Calculated properties

Task: estimate the DFT (PBEsol) result for CoTi (space group P4/mmm) (on the lattice of CoMn).
Answer: highest Γ-point phonon frequency of the simulation cell 390.4 cm^-1 and maximum site-projected spin moment 0.000 μ_B

Task: estimate the PET-MAD-S 1.6 (machine-learned potential) result for α-SnTe.
Answer: highest Γ-point phonon frequency of the simulation cell 58.63 cm^-1

Task: estimate the r2SCAN meta-GGA result for ordered MgTe0.75S0.25 (space group P-43m).
Answer: highest Γ-point phonon frequency of the simulation cell 299.7 cm^-1 and energy relative to the composition-weighted average of MgTe and MgS in their F-43m forms 35.17 meV atom⁻¹

Q: What does r²SCAN+D3(BJ) give for the yttrium gallium telluride YGaTe3 (space group Cmc2_1)?
A: The highest Γ-point phonon frequency of the simulation cell is 224.0 cm^-1.

Task: estimate the DFT (PBEsol) result for the zirconium oxide ZrO2 (space group P4_2/nmc).
Answer: highest Γ-point phonon frequency of the simulation cell 639.6 cm^-1

Q: What does SevenNet-l3i5+D3(BJ) (machine-learned potential) give for Bi2S2Te (space group C2/m)?
A: The highest Γ-point phonon frequency of the simulation cell is 241.2 cm^-1.

Task: estimate the r2SCAN meta-GGA result for CaBr2 (space group Fm-3m).
Answer: highest Γ-point phonon frequency of the simulation cell 199.4 cm^-1

Q: What does DFT (PBEsol) give for the Cu-In-Au-Sn compound Cu4In3AuSn4 (space group I-42m)?
A: The highest Γ-point phonon frequency of the simulation cell is 190.6 cm^-1.

Task: estimate the PET-OMat-S (machine-learned potential) result for WCdAl2 (space group I4/mmm).
Answer: highest Γ-point phonon frequency of the simulation cell 329.9 cm^-1

Task: estimate the r2SCAN meta-GGA result for the scandium aluminum antimonide ScAl4Sb5 (space group I-4).
Answer: highest Γ-point phonon frequency of the simulation cell 302.6 cm^-1

Q: What does r2SCAN meta-GGA give for Rb3Cr3TeS5 (space group Cm)?
A: The highest Γ-point phonon frequency of the simulation cell is 322.4 cm^-1, the maximum site-projected spin moment is 3.018 μ_B and the energy relative to the composition-weighted average of RbCrS2 and RbCrTe2 in their R3m forms is 39.07 meV atom⁻¹.

Q: What does PET-OMat-S (machine-learned potential) give for Zr2N2Se (space group C2/m)?
A: The highest Γ-point phonon frequency of the simulation cell is 639.2 cm^-1.

Q: What does r2SCAN meta-GGA give for Mg2HfTiO6 (space group R3)?
A: The highest Γ-point phonon frequency of the simulation cell is 692.6 cm^-1 and the energy relative to the composition-weighted average of MgTiO3 and MgHfO3 in their R-3 forms is 4.634 meV atom⁻¹.

Q: What does DFT (PBEsol) give for Sr2SbAsH2 (space group Pm)?
A: The highest Γ-point phonon frequency of the simulation cell is 1839 cm^-1 and the energy relative to the composition-weighted average of SrAsH and SrSbH in their P21/m forms is 19.47 meV atom⁻¹.

Task: estimate the HSE06 hybrid DFT result for ordered Zn0.25Cd0.75Se (space group Amm2).
Answer: highest Γ-point phonon frequency of the simulation cell 202.0 cm^-1 and energy relative to the composition-weighted average of CdSe and ZnSe in their P42/mnm forms 12.17 meV atom⁻¹

Q: What does DFT-LDA give for SeS3 (space group P1)?
A: The highest Γ-point phonon frequency of the simulation cell is 549.4 cm^-1.